DFT results

Q: What does r2SCAN+rVV10 give for the etch step (*O)2SiF2 + MeOH(g) → (*O)SiF2(OCH3) + *OH (MeOH breaking the Si-O back bond) on low-quartz SiO₂ (0001) surface covered with geminal silanols at 9.7 OH groups per nm² (1.44 nm² surface cell)?
A: The vacuum-referenced highest occupied eigenvalue of the slab prior to the step is -8.17 eV, the E_LUMO (slab, before reaction, vs. vacuum) is -1.95 eV and the transition-state shift in the cell's outward dipole moment, referenced to the surface before the step is 0.26 e Å.

Task: estimate the r2SCAN+rVV10 result for the etch step (*Si)GeBr3 + HF(g) + H2O(g) → *SiH + GeBr3F(g) + H2O(g) (HF breaking the last Ge-Si back bond, with H2O as the proton's relay) on H/Si(111) at a coverage of one H on every top-layer Si atom (1.15 nm² surface cell) (remark: its k-points omit Γ, so the gap may be too wide).
Answer: vacuum-referenced highest occupied eigenvalue of the slab prior to the step -5.66 eV, E_LUMO (slab, before reaction, vs. vacuum) -4.23 eV and slab HOMO energy vs. vacuum after reaction, with any gas-phase product removed -5.05 eV